Simulation summary

formula  symmetry  system  method  remark  result  expt.
Pb$_4$S$_3$Te  R3m  -  DFT (PBEsol)  without LO-TO splitting  top zone-centre optical mode 241 1/cm  -
CdZnPbBeS$_4$  I$\bar{4}$  -  vdW-DF3-opt1  -  calculated bandgap energy 0.98 eV  -
SrBe2As2  I4/mmm  -  DFT (PBEsol)  -  C33 116.8 GPa; C44 20.70 GPa; Poisson's ratio (Hill) 0.286; longitudinal sound speed in the polycrystalline material 4.847 km s⁻¹; polycrystalline transverse sound velocity 2.655 km s⁻¹; Debye temperature (elastic) 336.1 K  -
Rh3PtAl4  Pmmm  at 6 GPa  hybrid DFT (HSE06)  -  electronic DOS in a window of about ±0.2 eV centered on the Fermi energy 0.178 states/eV per atom  -
Li2MgCd  Fm-3m  on the lattice of Li2MgIn  DFT (r2SCAN)  -  ⟨d$_{NN}$⟩ 2.890 Å; Cd-site bond length averaged over the 8 nearest neighbours 2.890 Å  -
Ag$_3$NaK$_2$Sb$_2$  R$\bar{3}$m  -  DD-RSH-CAM  -  calculated bandgap energy 1.60 eV  -
MnCu$_4$Se$_4$  I$\bar{4}$2m  -  PBEsol+SOC  -  electronic DOS in a window of about ±0.2 eV centered on the Fermi energy 0.398 states/eV per atom; largest atomic spin magnetic moment 3.379 μB; maximum magnitude of the site-projected orbital moment 0.019 μB  -
InGaTi$_4$  P$\bar{6}$m2  -  DFT (PBEsol)  -  C33 233.3 GPa; C44 59.16 GPa; Poisson's ratio (Hill) 0.289; longitudinal sound speed in the polycrystalline material 5.711 km s⁻¹; polycrystalline transverse sound velocity 3.112 km s⁻¹; Debye temperature (elastic) 403.8 K  -
NaCl-type CdS  -  under biaxial strain of +2% in the (001) plane, other dimensions fixed  evGW@r2SCAN  -  calculated bandgap energy 1.23 eV  unstrained CdS (wurtzite, zincblende): band gap = 2.42 eV (300 K, direct)
La$_3$Sb$_2$S  P$\bar{3}$m1  -  MACE-MPA-0 (machine-learned potential)  -  formation energy per atom -1.55 eV per atom  -
YHf2B6  P6/mmm  -  PET-OMat-S (machine-learned potential)  -  bulk modulus 208 GPa  -
Pb$_3$GaIn$_2$Zn$_2$Sr$_2$  C2  -  rev-vdW-DF2  doubtful: it includes the strain energy of another functional's geometry  formation energy per atom -0.24 eV per atom  -
TiPdCuGa  F-43m  -  MACE-MPA-0 (machine-learned potential)  -  G$_{VRH}$ 22.91 GPa; VRH Young's modulus 64.96 GPa; C11 133.3 GPa; C12 131.6 GPa; C44 72.35 GPa; Poisson's ratio (Hill) 0.418  -
Ba$_2$I$_3$Br  P$\bar{4}$m2  -  r2SCAN+D3(BJ)  -  hole eff. mass (directional harmonic avg.) 0.796 m0; max. Γ phonon freq. (computed cell) 100.2 1/cm; BaI$_2$–BaBr$_2$ mixing energy (Fm$\bar{3}$m endmembers as reference) 19.17 meV/atom  -
NbYO$_4$  F$\bar{4}$3m  -  DFT (r2SCAN)  -  formation energy per atom -3.15 eV per atom  -
NbTi$_2$Si$_3$  P$\bar{6}$m2  lattice fixed to that of Ti$_2$NbAl$_3$  hybrid DFT (HSE06)  -  calculated bandgap energy 0.00 eV  -